Within r2SCAN meta-GGA, Al substituting for Hf in a stack of a-HfO2 and a-SiO2 between TiN(001) electrodes, with 1.7 extra O per nm² (9.3 Å from the electrode's outer plane at interface 1 (with the amorphous HfO2) and 2.9 Å from the boundary between the oxides, in the amorphous HfO2, at a site bonded to 7 O, 8.6×10¹³ per cm²) (remark: one site in one model) is found to have a Bader electron transfer from the defect to the electrode of -0.49, a Bader partial charge of Al of 2.59 e and a nearest-neighbour distance of the Al atom (Al–O) of 1.780 Å.
Within ωB97M-V//ωB97X-D3(BJ), CoCl2 + CH4 → CoH(CH3)Cl2 (gas phase, oxidative addition) (remark: this method missed its lab check on activation energies) is found to have an enthalpy of the doublet transition state relative to the separated reactants at 298 K of 241.4 kJ mol⁻¹.
The sulfur–tin complex (S_O–Sn_Si) in quartz (silicon dioxide) (P3_221, #154) (total spin moment of 0 μB in the 0 charge state and 1 μB in the -1 charge state) was studied in DD-r2SCAN (remark: such values missed their lab check), where its classical (Franck-Condon) emission energy for radiative electron capture at charge 0 equals 0.65 eV, its vertical absorption energy for exciting an electron from the defect at charge -1 to the conduction band equals 4.68 eV, its vertical emission energy for radiative hole capture at charge state -1 equals 5.90 eV and its vertical optical ionization energy, hole to the valence band, initial charge state 0 equals 9.93 eV.
HCOOH* decomposition to CHOH* and O* on the (321) face of molybdenum carrying 1.8 acetylacetonate groups per square nanometer (1.67 nm² cell, acac: acetylacetonate) was studied in harmonic transition-state theory on optB88-vdW//rev-vdW-DF2 (remark: the same calculation in rev-vdW-DF2 missed its lab check on clean surfaces' barriers; the layer has a lower arrangement that the search missed; any barrier to entering the layer is left out), where its log10 of the unblocked reaction probability per gas-surface encounter at 300 °C (no blocking by the layer) equals 0.0.
The reaction Sn* + 4 F* + 4 iPrOH(g) → Sn vacancy + Sn(OiPr)4(g) + 4 HF(g) at a top Sn atom (originally bonded to 5 O and 1 F) on fluorinated rutile SnO2(110), with 9.3 F per nm² (1.29 nm² cell) was studied in HSE06-D3(BJ)//r2SCAN+rVV10 (remark: r2SCAN+rVV10 missed its lab check on which materials etch; sensitive to the slab's thickness), where its ΔE_overall per atom removed equals 6.61 eV.
An antimony-on-aluminum substitution in ScAl (Pm-3m, #221) (rich limits from the elemental reference phases or the onset of spontaneous vacancy formation, neglecting secondary compound phases) was studied in optB86b-vdW on r2SCAN geometries (remark: not checked against measurements), where its solution energy of Sb under Sc-rich conditions, relative to bulk Sb equals -0.72 eV and its solution energy of Sb under Al-rich conditions, relative to bulk Sb equals 0.23 eV.
The recoil ejection of I from the surface of Si(111) with an on-top H monolayer (one per top Si) in which I replaces H at an areal density of 2.6 nm⁻² (individual trajectory of iodine recoiling perpendicularly outward from the very top of the slab, initial kinetic energy 4.287 eV, 1 I–Si bond to the surface, 0 K, 1.15 nm² cell) was studied in r2SCAN molecular dynamics, where its instantaneous restoring force experienced by I at time 20.59 fs equals 1.98 eV/Å, its instantaneous restoring force experienced by I at time 44.79 fs equals 2.02 eV/Å, its instantaneous restoring force experienced by I at time 73.39 fs equals 1.78 eV/Å, its instantaneous restoring force experienced by I at time 108.59 fs equals 1.23 eV/Å and its instantaneous restoring force experienced by I at time 159.19 fs equals 0.32 eV/Å.
Within HSE06//r2SCAN+rVV10, a single Mg adatom on clean InAs(110) (remark: the same calculation in r2SCAN+rVV10 missed its lab check on barriers; the adatom is metastable, as it's lower once it enters or rearranges the surface) is found to have a minimum activation energy for surface diffusion by hopping of 0.730 eV and an Ea for hopping along the second-fastest diffusion direction of 1.093 eV.
a single Zn adatom at a close-packed step of Au(100) was studied in DFT (PBEsol) (remark: the same calculation in r2SCAN+rVV10 missed its lab check on metal adatoms), where its adatom adsorption energy at the lower step edge, referenced to the isolated atom (negative if bound) equals -2.122 eV.
the dissociation of adsorbed O2 into 2 O adatoms on Ir(111) at a Cp coverage of 1.2 nm⁻² (1.61 nm² surface supercell) was studied in RPBE//rev-vdW-DF2 (remark: not checked against measurements), where its ΔE of reaction with adsorbates at infinite separation equals -2.17 eV.
Within r2SCAN on r2SCAN+rVV10 geometries, a C atom (in C5HF6O2; bonded to H and 2 C) of reacted hexafluoroacetylacetone (enol) (split into C5HF6O2 (on Y) and H (on O)) on bare bixbyite Y2O3(111) (coverage 0.52 per nm²) (remark: other products may be lower; less sure, as electrons probably drifted into a level that the hole pulls down) is found to have a final-state Bader charge of C, including the core-hole charge of -1.24 e and a Bader electrons gained by the adsorbate upon core-hole creation (overestimates the charge transfer) of 0.23.
Within r2SCAN on HSE06 geometries, the nitrogen–scandium complex (N_O–Sc_Hf) in o-hafnium dioxide (Pca2_1, #29) (charge +3, spin 1/2, on the O site with 3 Hf at a mean 2.10 Å, about C1 symmetry, nucleus: N with 2 O at 1.34 to 1.35 Å, 1 Sc at 2.29 Å and 1 Hf at 2.30 Å, part of the defect and with the most spin) (remark: the electron may be partly the host's own) is found to have a ¹⁴N NQCC of 4.68 MHz and a Voronoi spin population of the atom of 0.549 electrons.
Within r2SCAN meta-GGA, an O atom (bonded to 3 Zn; to 4 Zn without the defect; 2.07 Å from the defect) at an O vacancy (charge +2; the missing O was bonded to 4 Zn; nearest metals Zn at 1.8 Å, Zn at 1.9 Å, Zn at 2.0 Å, Zn at 2.1 Å and Zn at 3.0 Å) in amorphous ternary oxide containing indium and zinc in a mole ratio of 1 to 3 (remark: not checked against measurements; a learned potential made the glass; without the cell's charged background, about 0.2 eV higher per unit of positive charge; with the core hole its sign may differ) is found to have an initial-state O 1s core-level binding energy shift relative to the O average in the defect-free film of 0.16 eV and an initial-state O 1s core-level shift (CLS) from the same atom's binding energy in the pristine structure of 0.28 eV.
A C atom (bonded to H, O and 2 C) of intact adsorbed iPrOH on bare In0.5Ga0.5As(110) surface (surface concentration Γ = 0.69 nm⁻²) was studied in r2SCAN ΔSCF on r2SCAN+rVV10 geometries (remark: not checked against measurements; the alloy is an ordered stand-in), where its C 1s ΔBE relative to C bonded to H, O and 2 C in gaseous isopropyl alcohol equals -0.39 eV, its initial-state part of the C 1s shift (relative to C bonded to H, O and 2 C in gaseous iPrOH) equals 1.33 eV and its final-state (screening) part of the C 1s shift (relative to C bonded to H, O and 2 C in gaseous iPrOH) equals -1.72 eV.
Within HSE06 hybrid DFT, the magnesium–tin complex (Mg_In–Sn_In) in cubic indium sesquioxide (charge +1, spin 1/2, on the In site with 6 O at a mean 2.18 Å and the In site with 6 O at a mean 2.19 Å, about C1 symmetry, nucleus: In with 6 O at 2.13 to 2.27 Å, 4.64 Å from the atom with the most spin) is found to have a ¹¹⁵In nuclear quadrupole coupling constant of 89.7 MHz, an asymmetry parameter η of 0.82, a Voronoi spin population of the atom of 0.001 electrons, an integrated s spin density inside the atomic PAW sphere of -0.002 electrons and an integrated d spin density inside the atomic PAW sphere of 0.003 electrons.
the H3PO4 etching step in water breaking the Si-O bond of SiF-O at a corner of the otherwise H-capped prism Si6O9, on the edge between its two triangles, a cluster model of SiO2 (associative pathway, 3 additional explicit waters, etchant concentration 1 mol/L) was studied in ωB97M-V/SMD//B3LYP-D4 (remark: this method missed its lab check; the vibrations don't confirm a saddle), where its Gibbs free energy of activation ΔG‡ at 25 °C for the greatest climb from the reactants or any previously reached minimum equals 66.9 kJ mol⁻¹, its decadic logarithm of the Eyring–Polanyi rate per bond in s⁻¹ at 25 °C with etchant at 1 mol dm⁻³ equals 1.1 and its log10 k_Eyring (second order, per bond, k in L mol⁻¹ s⁻¹, dilute limit, 25 °C) equals 1.1.
Within HSE06 on r2SCAN geometries, an O atom (bonded to 2 Ga and 1 Zn; 3.14 Å from the defect) at an O vacancy holding one H (charge +1; as H on metal; the missing O was bonded to 3 Ga; nearest metals Ga at 1.8 Å, Ga at 1.8 Å, Ga at 2.0 Å, Zn at 2.9 Å and Ga at 3.0 Å) in amorphous ternary oxide containing gallium and zinc in a mole ratio of 5 to 1 (remark: such values missed their lab check; a learned potential made the glass) is found to have a C_Q (e²qQ/h) of ¹⁷O of 5.98 MHz.
C interstitial near the polar-face interfaces of SiO2 on 4H-SiC, model 3 (0.6 Å into the amorphous SiO2 from interface 2, the C face, (000-1), of 4H-SiC against SiO2, bonded to 1 C + 1 O at charge +2, bonded to 1 C + 1 H + 2 Si at charge -2) was studied in HSE06 hybrid DFT (remark: one site in one model; the defect moves or rebonds away from this site), where its total spin magnetic moment (q = -2) equals 0.00 Bohr magnetons, its shortest bond length of the C atom, to H, charge state -2 equals 1.091 Å and its intrinsic atomic orbital (IAO) partial charge of C in charge state -2 equals -0.74 e.
Within rev-vdW-DF2, the dissociation of adsorbed SiH2I into adsorbed SiHI and H on the Si/Ti-terminated Ti5Si3(0001) surface (remark: this method missed its lab check; the program warned about an electronic state) is found to have a forward barrier Ea,fwd, referenced to the adsorbed reactant of 0.38 eV.
the gas-phase ligand exchange Rh(Me-amd)(CO)2 + GeH4 → RhH(CO)2 + GeH3N(C(CH3)(NCH3))(CH3) (Me-amd: N,N'-dimethylacetamidinate) was studied in transition-state theory with Eckart tunneling on r2SCAN-D4//ωB97X-D3(BJ) (remark: not checked against measurements), where its log10 k at 100 °C (high-pressure limit, k in cm³ molecule⁻¹ s⁻¹) equals -27.1, its log10 k at 200 °C (high-pressure limit, k in cm³ molecule⁻¹ s⁻¹) equals -22.7, its log10 k at 300 °C (high-pressure limit, k in cm³ molecule⁻¹ s⁻¹) equals -20.0 and its log10 k at 400 °C (high-pressure limit, k in cm³ molecule⁻¹ s⁻¹) equals -18.6.
Within binary-encounter-Bethe (BEB) theory on G0W0 levels//ωB97X-D3(BJ), gaseous TaO(OH)(OtBu)2 (name: bis(tert-butoxo)(hydroxo)oxotantalum) (remark: not checked against measurements) is found to have a total ionization cross section at an incident electron energy of 12 eV of 0.563 Å², a total ionization cross section at an incident electron energy of 15 eV of 3.64 Å², a total ionization cross section at an incident electron energy of 20 eV of 11.2 Å², a total ionization cross section at an incident electron energy of 30 eV of 22.3 Å², a total ionization cross section at an incident electron energy of 50 eV of 31.9 Å² and a total ionization cross section at an incident electron energy of 70 eV of 34.4 Å².
An O atom (neighbours Zn at 2.10 Å (which has 4 O), In at 2.10 Å (5 O), In at 2.18 Å (5 O), In at 2.24 Å (6 O)) in amorphous In-Ga-Zn oxide (In:Ga:Zn = 3:1:1) (defect-free, quenched sample 5, 1 eV broadening, energy scale calibrated to ZnO's measured peak) was studied in r2SCAN with half a core hole (remark: such values missed their lab check; a learned potential made the glass), where its O K-edge XANES onset energy at σ = 0.25 Mb equals 531.06 eV, its center of gravity of the O K-edge absorption from 528 to 548 eV equals 538.72 eV, its oxygen K-edge absorption peak energy (1st of 4 peaks) equals 533.5 eV, its O K-edge XAS peak position (peak 2 of 4) equals 537.7 eV, its position of the 3rd of 4 oxygen K-edge X-ray absorption peaks equals 540.6 eV and its O K-edge NEXAFS peak position (4th of 4) equals 545.2 eV.
The reaction Zr(CH3COO)2* + 2 F* → ZrF2(CH3COO)2(g) at the added Zr atom (originally bonded to 6 F) on (100) surface of β-ZrF4 with one ZrF4 unit added (surface unit cell of 1.54 nm²) was studied in rev-vdW-DF2//r2SCAN+rVV10 (remark: not checked against measurements), where its ΔE_des of the etch product equals 2.42 eV.
An In atom (bonded to 5 O; 3.75 Å from the defect) at an O vacancy (charge 0; the missing O was bonded to 3 In; nearest metals In at 1.6 Å, In at 1.7 Å, In at 2.0 Å and In at 3.8 Å) in amorphous ternary oxide containing indium and zinc in a mole ratio of 5 to 1 was studied in LAK on r2SCAN geometries (remark: such values missed their lab check, which had only other elements; a learned potential made the glass; the sign means little, as η is near 1), where its ¹¹⁵In nuclear quadrupole coupling constant (C_Q) equals 87 MHz.
An O atom (bonded to 3 Ga and 1 Zn; 3.47 Å from the defect) at interstitial H (charge -1; as a hydroxyl; nearest metals Ga at 2.4 Å, In at 2.4 Å, Ga at 2.5 Å, Zn at 2.6 Å and Ga at 2.7 Å) in amorphous In-Ga-Zn oxide (In:Ga:Zn = 1:4:1) was studied in r2SCAN meta-GGA (remark: such values missed their lab check; a learned potential made the glass; metals trap two of the electrons, and in HSE06 such forms are almost never as stable as charge +1), where its C_Q (e²qQ/h) of ¹⁷O equals -1.12 MHz and its electric field gradient asymmetry parameter equals 0.61.
Within RPBE, interstitial Cl in LuSi (Cmcm) (remark: not checked against measurements) is found to have an E_f − E_f,min for Cl sites, Si-rich limit bounded by zero native defect formation energy of 0.88 eV.
a short-circuited TiN(111)/Hf0.5Zr0.5O2(001)/TiN(111) capacitor with a polar Pca2_1 film and Ti-terminated electrodes (8 cation planes thick, ordered alloy, rock-salt TiN strained to the film, abrupt single-domain model, polarization relative to cubic fluorite, Ru in place of the metal of the electrode's first plane at the top interface, polarized toward the top interface) was studied in PBEsol on r2SCAN+rVV10 geometries (remark: not checked against measurements; the reference film became distorted at an interface), where its ΔSBH_n (top interface, relative to unmodified) equals 2.08 eV.
Zn2SnO4 (P4122):Zr_Zn 12.5%, 3.1×10²¹ cm⁻³ (charge-neutral periodic doping, site bonded to 4 oxygen atoms, cell fixed to the undoped r2SCAN lattice, dopant site symmetry 1, no spin-orbit interaction) was studied in TASK on r2SCAN geometries (remark: not checked against measurements; the host is distorted throughout the cell; another form is close in energy, and other methods may prefer it), where its calculated average energy of the dopant-induced band in the gap above Ev equals 1.69 eV, its calculated E_min − E_VBM for the impurity band in the gap equals 1.30 eV, its calculated upper edge of the in-gap impurity band relative to the VBM equals 1.88 eV, its occupancy of the in-gap impurity band equals 100 %, its degree of localisation on Zr of the impurity band in the gap equals 6 % and its combined contribution of the sites adjacent to the Zr dopant to the in-gap defect band equals 8 %.
An O atom (bonded to 1 Zn at 1.99 Å and 2 In at 2.04 Å; 3.5 Å from the defect's centre; 1.2 Å into the amorphous InGaZnO4 from the interface) at an O vacancy with added H (charge +1; 1.3 Å into the amorphous SiO2 from the interface) in a stack of non-crystalline SiO2 layer over a non-crystalline InGaZnO4 underlayer was studied in PBEsol ΔSCF on HSE06 geometries (remark: atoms' shifts narrowly missed their lab check; one small model of the interface; includes a wider rearrangement of the stack; atoms move off their sites; the passivant doesn't stay bonded at the defect; a lower structure may be missing), where its O 1s CLS vs. the same atom with the defect absent equals 0.05 eV, its initial-state part of the defect-induced O 1s BE shift (same atom, with vs. without the defect) equals 0.23 eV and its final-state contribution to the O 1s core-level shift relative to the same atom without the defect equals -0.18 eV.
Within LAK on r2SCAN geometries, an O atom (bonded to 1 Ga and 3 Zn; 2.85 Å from the defect) at an O vacancy holding one H (charge +1; as H on metal; the missing O was bonded to 1 Ga and 3 Zn; nearest metals Ga at 1.7 Å, Zn at 2.0 Å, Zn at 2.3 Å, Zn at 2.4 Å and Zn at 3.4 Å) in amorphous Ga-Zn oxide (Ga:Zn = 1:5) (remark: such values missed their lab check; a learned potential made the glass) is found to have a C_Q (e²qQ/h) of ¹⁷O of 3.01 MHz.
Mg impurity in NbSi2 (niobium disilicide) (P6_222, #180) (rich limits from the elemental reference phases or the onset of spontaneous vacancy formation, neglecting secondary compound phases) was studied in PBEsol on r2SCAN geometries (remark: not checked against measurements), where its Nb-rich equilibrium activation enthalpy of interstitial diffusion, with its most stable site as the zero of energy equals 4.92 eV and its Si-rich equilibrium activation enthalpy of interstitial diffusion, with its most stable site as the zero of energy equals 4.69 eV.
Within r2SCAN meta-GGA, an O atom (bonded to 3 Ga; 3.63 Å from the defect) at interstitial H (charge +1; as a hydroxyl; nearest metals Ga at 2.4 Å, Zn at 2.4 Å, Ga at 2.6 Å, Ga at 3.1 Å and Ga at 3.3 Å) in amorphous Ga-Zn oxide (Ga:Zn = 2:1) (remark: not checked against measurements; a learned potential made the glass; without the cell's charged background, about 0.2 eV higher per unit of positive charge; with the core hole its sign may differ) is found to have an initial-state O 1s core-level binding energy shift relative to the O average in the defect-free film of 0.86 eV and an initial-state O 1s core-level shift (CLS) from the same atom's binding energy in the pristine structure of 0.44 eV.